DFT results

## BiSbTe3 (R3m)
r2SCAN+D3 results
formation enthalpy: -0.2 eV per atom